DFT results

According to RPA@r2SCAN, Ru2PtNi (P4mm) has a ΔHf of 0.02 eV per atom. According to r²SCAN, ordered Cd0.25Hg0.75S (I-42m) has a ΔHf of -0.38 eV per atom. According to RPA@PBEsol, NiV (Pm-3m) (remark: doubtful: it includes the strain energy of another functional's geometry) has a ΔHf of -0.02 eV per atom. At the BEEF-vdW level, TaRu3Al2 (Cmmm) shows a ΔHf of -0.70 eV per atom. According to HSE, HgSiSe (Pmn21) (remark: doubtful: it relaxed to a cell whose proportions differ from the given one's by over 8%) has a ΔHf of 0.04 eV per atom. According to MACE-MPA-0+D3(BJ) (machine-learned potential), CuInSTe (I212121) has a ΔHf of -0.33 eV per atom. According to BLYP, molybdenum triboride (MoB3) (R-3m) has a ΔHf of -0.29 eV per atom. According to r2SCAN+rVV10, TaZr2S6 (P-3m1) has a ΔHf of -1.63 eV per atom. According to PBEsol+D3(BJ), ordered In0.6Al0.4As (Imm2) (remark: doubtful: it includes the strain energy of another functional's geometry) has a ΔHf of -0.21 eV per atom. At the MACE-MPA-0 (machine-learned potential) level, Cd3SbBrCl2 (Pm) shows a ΔHf of -0.72 eV per atom. According to GGA-PBEsol, ordered ZnSe0.25Te0.75 (P3m1) has a ΔHf of -0.44 eV per atom. According to PET-OMAD-S (machine-learned potential), PbGe8Si3 (P3m1) has a ΔHf of 0.11 eV per atom. According to HSE, H4NiO2Br2 (C2/m) has a ΔHf of -1.06 eV per atom. At the HSE level, MgZr3Pt2AgAl2 (Amm2) shows a ΔHf of -0.77 eV per atom. According to PET-OMat-S (machine-learned potential), ordered Zr1.75Ti0.25N (Imm2) has a ΔHf of -1.29 eV per atom. According to r²SCAN, CuAl3As2Te2 (P-4m2) has a ΔHf of -0.51 eV per atom.